We ran r2SCAN+rVV10 on the Ag(100) [Fm-3m]/Bi2Se3O10(110) [C2/c] interface, coincidence cell 2 (remark: this method failed a lab check: work of separation) and found that its separation work is 0.499 J m⁻². We ran r2SCAN+rVV10 on 1L-arsenene supported on 1T-TaS2 and found that its energy per unit area to separate the interface into unrelaxed slabs is 0.266 J m⁻², its equilibrium interlayer distance deq is 3.32 Å, its contact work function is 5.21 eV and its E_vac(with sheet) − E_vac(without sheet) is -0.316 eV. When the BaWO4(001) [I4_1/a]/Cu2WS4(001) [I-42m] heterojunction is calculated with r2SCAN+rVV10 with HSE06 band edges, the VBM of BaWO4 relative to Cu2WS4 is -1.27 eV and the CBM of BaWO4 relative to Cu2WS4 is 2.64 eV. We ran r2SCAN+rVV10 with HSE06 band edges on the Rb2PtC2(10-10) [P-3m1]/La3TaO7(100) [Cmcm] heterojunction and found that its VBM of Rb2PtC2 relative to La3TaO7 is 1.73 eV and its CBM of Rb2PtC2 relative to La3TaO7 is -1.71 eV. When I-42d AgInSe2(110) on P63/mmc WSe2(0001) is calculated with r2SCAN+rVV10 with HSE06 band edges, the VBM of AgInSe2 relative to WSe2 is -0.701 eV and the CBM of AgInSe2 relative to WSe2 is -1.23 eV. When a vertical WSe2/MoTeS heterostructure of monolayers is calculated with r2SCAN+rVV10, the interlayer binding energy is 17.8 meV/Å^2, the van der Waals gap is 3.43 Å and the interfacial dipole step ΔV is -0.108 eV. We ran r2SCAN+rVV10 on the TaN(100) [Fm-3m]/Mo3Al2C(100) [P4_132] interface and found that its separation work is 3.77 J m⁻², its shortest nearest-neighbour distance across the interface is 2.02 Å and its contact potential across the interface is -1.17 eV. We ran r2SCAN meta-GGA on a Re3Pt/a-ZrO2 stack (remark: a learned potential made the glass) and found that its separated-electrode WF is 4.73 eV and its work per unit area to separate the interface without relaxation is 2.34 J m⁻². When the Sr2ZnN2(001) [I4/mmm]/MoS2(0001) [P6_3/mmc] interface is calculated with r2SCAN+rVV10, the separation work is 0.725 J m⁻², the shortest nearest-neighbour distance across the interface is 3.18 Å and the interface dipole barrier is -2.91 eV. We ran r2SCAN+rVV10 on the OsAl2(001) [I4/mmm]/InSb(100) [F-43m] interface, coincidence cell 2 and found that its separation work is 1.47 J m⁻², its shortest nearest-neighbour distance across the interface is 2.72 Å and its interface dipole barrier is -1.00 eV. When Cd4TeS3 (space group P-43m) is calculated with r2SCAN meta-GGA, the incompressibility is 54 GPa. We ran r2SCAN+rVV10 with HSE06 band edges on the Au(001)/TeO2(101) interface and found that its n-type Schottky barrier is 1.68 eV. We ran r2SCAN+rVV10 with HSE06 band edges on the TlI(001) [Cmcm]/SnO2(100) [P4_2/mnm] heterojunction and found that its VBM of TlI relative to SnO2 is 2.28 eV and its CBM of TlI relative to SnO2 is 1.68 eV. We ran r2SCAN+rVV10 with HSE06 band edges on the Cu3VS4(110) [P-43m]/Dy2O3(110) [Ia-3] heterojunction (remark: 4f levels left out) and found that its VBM of Cu3VS4 relative to Dy2O3 is 1.93 eV and its CBM of Cu3VS4 relative to Dy2O3 is -1.56 eV. When Mo9Ni7P6 (space group P-1) is calculated with r2SCAN meta-GGA, the incompressibility is 260 GPa. We ran r2SCAN+rVV10 on the Pt3Ge(101) [I4/mcm]/Mg(0001) [P6_3/mmc] interface and found that its separation work is 3.23 J m⁻², its shortest nearest-neighbour distance across the interface is 2.64 Å and its contact potential across the interface is 1.57 eV. When the NbN(100) [Fm-3m]/CuFeO2(01-12) [R-3m] interface is calculated with r2SCAN+rVV10 (remark: this method failed a lab check: work of separation), the separation work is 2.17 J m⁻². When the AuSn(0001) [P6_3/mmc]/BaF2(111) [Fm-3m] interface is calculated with r2SCAN+rVV10 (remark: this method failed a lab check: work of separation), the separation work is 0.524 J m⁻². When a vertical MoTeS/PtTeS heterostructure of monolayers is calculated with r2SCAN+rVV10 with HSE06 band edges (remark: this method failed a lab check: barrier for holes), the VBM of PtTeS relative to MoTeS is -0.172 eV. When a Ni3Fe/a-ZrO2 stack is calculated with r2SCAN meta-GGA (remark: a learned potential made the glass), the separated-electrode WF is 4.34 eV and the work per unit area to separate the interface without relaxation is 1.97 J m⁻². When an AlSc/a-HfO2 stack is calculated with r2SCAN meta-GGA (remark: a learned potential made the glass; this method failed a lab check: effective work function on HfO₂), the effective workfunction Φ_eff is 3.35 eV. When Fm-3m PrN(100) on Pm-3m BaSnO3(100) is calculated with r2SCAN+rVV10, the separation work is 1.57 J m⁻², the shortest nearest-neighbour distance across the interface is 2.41 Å and the interface dipole barrier is -1.18 eV. We ran r2SCAN meta-GGA on Sc3MgIn2 (space group C2/m) and found that its theoretical electronic band gap is 0.0 eV. When Cmce KO(010) on Fm-3m GeTe(100) is calculated with r2SCAN+rVV10 with HSE06 band edges, the VBM of KO relative to GeTe is -0.713 eV and the CBM of KO relative to GeTe is 3.24 eV. When Im-3m Ta(110) on Pnma GeS(100) is calculated with r2SCAN+rVV10 (remark: this method failed a lab check: work of separation), the separation work is 3.23 J m⁻². We ran r2SCAN meta-GGA on the (01-12) surface of Cs2HfTe3O12 (space group R-3m) and found that its IP is 6.0 eV. We ran HSE06+SOC on the junction between GaAs and In0.25Al0.375Ga0.375As0.4375P0.5625 on GaAs(001) and found that its CBM of In0.25Al0.375Ga0.375As0.4375P0.5625 relative to GaAs is 0.301 eV, its VBM of GaAs relative to In0.25Al0.375Ga0.375As0.4375P0.5625 is 0.441 eV, its theoretical energy gap of GaAs is 1.30 eV and its theoretical energy gap of In0.25Al0.375Ga0.375As0.4375P0.5625 is 2.05 eV. When Pnnm FeAs2(010) on P63mc ZnO(11-20) is calculated with r2SCAN+rVV10 with HSE06 band edges, the VBM of FeAs2 relative to ZnO is 1.60 eV and the CBM of FeAs2 relative to ZnO is 0.405 eV. We ran r2SCAN meta-GGA on GaP(100) with a RhGe overlayer and found that its specific interface energy γi is 0.924 J m⁻². When Bi(0001) [R-3m] on a Ba2Bi2O5(10-1) [P2_1/c] substrate is calculated with r2SCAN+rVV10 with HSE06 band edges (remark: this method failed a lab check: a barrier's change between two metals on one substrate), the n-type Schottky barrier is 1.17 eV and the p-type Schottky barrier is 1.56 eV. When the CuInS2(110) [I-42d]/SiGe(110) [F-43m] heterojunction is calculated with r2SCAN+rVV10 with HSE06 band edges, the VBM of CuInS2 relative to SiGe is -0.930 eV and the CBM of CuInS2 relative to SiGe is -0.750 eV. We ran r2SCAN+rVV10 on the K2PtCl4(111) [P4/mmm]/MgSe(100) [Fm-3m] interface and found that its separation work is 0.255 J m⁻², its shortest nearest-neighbour distance across the interface is 2.50 Å and its interface dipole barrier is -0.465 eV.